According to LAK on r²SCAN geometries, an O atom (bonded to 2 In and 2 Zn; 2.97 Å from the defect) at an O vacancy holding two H (charge 0; as two H on metals; the missing O was bonded to 1 In, 1 Ga and 1 Zn; nearest metals Ga at 1.8 Å, Zn at 2.2 Å, In at 2.3 Å, Zn at 2.8 Å and Ga at 3.6 Å) in glassy InGaZnO<sub>4</sub> (remark: such values missed their lab check; a learned potential made the glass; includes a lasting rearrangement of the glass) has a quadrupole coupling C_Q of ¹⁷O of -1.57 MHz.